{"formula": "hexagonal CoPdGe", "sg": "P6̄2m, no. 189", "xc": "DFT (r2SCAN)", "total magnetic moment per atom [μ_B/atom]": 0.0}
{"formula": "ScNi5", "sg": "P6/mmm", "case": "(21-30) surface", "xc": "DFT (r2SCAN)", "γ_surf [J/m^2]": 2.2}
{"formula": "PtV2Te3", "sg": "Pmmn", "xc": "r²SCAN+rVV10", "maximum atomic magnetic moment μ_max [Bohr magnetons]": 2.10, "magnetisation μ_0M [T]": 0.00, "magnitude of the spin polarization at the Fermi level [%]": 0.00, "energy gain of the FM state over the most stable alternative spin configuration [meV per magnetic atom]": -8.4}
{"formula": "orthorhombic SrMnN", "sg": "Cmcm, no. 63", "xc": "DFT (r2SCAN)", "maximum atomic magnetic moment μ_max [Bohr magnetons]": 2.97, "magnetisation μ_0M [T]": 0.00, "magnitude of the spin polarization at the Fermi level [%]": 0.00, "energy gain of the FM state over the most stable alternative spin configuration [meV per magnetic atom]": -159}